Computed values

SnAl4Ga2LiAs7 (R3m) / hybrid DFT (HSE06) / computed VBM–CBM gap: 1.6 eV